Task: estimate the r2SCAN result for rhombohedral MgO₁₂S₃Zr (R3c, No. 161).
Answer: formation energy -2.10 eV per atom

Task: estimate the r2SCAN result for tetragonal BMoW (P4/mbm, No. 127).
Answer: formation energy -0.30 eV per atom